Simulation summary

Crystal & Symmetry & Case & Theory & Result \\
\hline
Rh3Cu & P4/mmm, no. 123 & - & WC+SOC & density of states within about 0.2 eV of the Fermi level 1.048 states/eV per atom; mean Fermi velocity 3.691 10⁵ m/s \\
Ag2CoAl3 & P4/mmm, no. 123 & using the Ir2CoAl3 cell parameters & LDA & density of states within about 0.2 eV of the Fermi level 0.390 states/eV per atom \\
Pb3SnO & Pm-3m, no. 221 & - & HSE & density of states within about 0.2 eV of the Fermi level 0.208 states/eV per atom; shear modulus (Hill average) 22.43 GPa; Young's modulus (Hill average) 59.81 GPa; elastic constant C11 104.9 GPa; elastic constant C12 37.28 GPa; elastic constant C44 16.94 GPa \\
TiIr & Cmcm, no. 63 & - & LDA & density of states within about 0.2 eV of the Fermi level 0.899 states/eV per atom \\
LaCaAuAg & F-43m & - & LDA & density of states within about 0.2 eV of the Fermi level 0.704 states/eV per atom; mean Fermi velocity 4.569 10⁵ m/s \\
VHfCN & I41md, no. 109 & - & optB88-vdW & density of states within about 0.2 eV of the Fermi level 0.554 states/eV per atom \\
HfZrSe3Te & P3m1 & +1% biaxial strain in the (0001) plane & optPBE-vdW & density of states within about 0.2 eV of the Fermi level 0.170 states/eV per atom; energy relative to the unstrained cell 1.640 meV/atom; mean in-plane stress, positive in tension 1.042 GPa \\
MgLaPd2Al & I-4m2, no. 119 & - & PBEsol+SOC & density of states within about 0.2 eV of the Fermi level 0.569 states/eV per atom \\
BaPdBiO6 & P312, no. 149 & - & HSE & density of states within about 0.2 eV of the Fermi level 0.626 states/eV per atom \\
Ni2AgSn & Cmcm, no. 63 & - & HSE & density of states within about 0.2 eV of the Fermi level 0.369 states/eV per atom \\
In2AuAg & Fm-3m, no. 225 & - & LDA+SOC & density of states within about 0.2 eV of the Fermi level 0.406 states/eV per atom \\
TiMo2 & P4/nmm, no. 129 & - & r²SCAN & density of states within about 0.2 eV of the Fermi level 0.963 states/eV per atom; Drude plasma energy (mean over directions) 5.040 eV; Drude plasma energy (in the basal plane) 5.478 eV; Drude plasma energy (along c) 4.024 eV; resistivity times mean free path, ρλ (mean over directions) 8.342 10⁻¹⁶ Ω m²; resistivity times mean free path, ρλ (in the basal plane) 6.984 10⁻¹⁶ Ω m² \\